Computed values

Formula	Space group	Theory	Absorption cross section per unit volume of a small sphere in water from 400 to 700 nm [μm²/μm³]	Absorption cross section per unit volume of a small sphere in water from 700 to 1350 nm [μm²/μm³]
Ag2 Ir1 Mg6	P-3m1	r2SCAN meta-GGA	15	3.8
Er2 Pb1 Pd2	P4/mbm	r2SCAN meta-GGA	16	5.7
Pt2AuTe3	P-3m1	r2SCAN meta-GGA	13	3.8
Ag4 Au8 Ca1	I4/mmm	r2SCAN meta-GGA	32	2.6
Pd5Ag7	C2/m	r2SCAN meta-GGA	22	6.1
Si1 Zn1 Zr2	P21/m	r2SCAN meta-GGA	15	7.3
CaAuSb	P63mc	r2SCAN meta-GGA	11	1.7
Ag2 Al1 Ga1 Sc4	R-3m	r2SCAN meta-GGA	19	7.1
Ba1 Cu1	R-3m	r2SCAN+rVV10	36	7.2
Au2 In1 Sr2	C2/c	r2SCAN meta-GGA	34	5.3
Ag2 Au2 In1 Mg1 Sc2	P-4m2	r2SCAN meta-GGA	22	5.5
Al3 Cr1 Hf2	P63/mmc	r2SCAN meta-GGA	13	4.1